Calculated properties

TaGe2/Ge(110); r²SCAN; specific interfacial energy: 1.04 J/m²